At the PBEsol level, Rb substituting for Cs in CsScTl2Cl6 (R3) (1 in 4) shows an a of 7.667 Å, a lattice parameter c of 19.55 Å, an average distance from the dopant site to its 6 nearest neighbors of 3.290 Å and an atomic volume change ΔΩ/Ω_0 of -1.127 %.
At the LDA level, a neutral V_N center (site 1 of 3) in InAl2N3 (indium aluminum nitride) (Cc) (pure-element reservoirs, 36-atom supercell) (remark: doubtful: it includes the strain energy of another functional's geometry) shows a formation energy of 3.87 eV.
According to LDA, the (010) surface of HfCoSi (Pnma) (9.5 Å film) has a theoretical band gap E_g of 0.00 eV.
According to SevenNet-l3i5 (machine-learned potential), Cd3BeS2Te2 (R3m) has an atomic volume of 27.7 Å3/atom.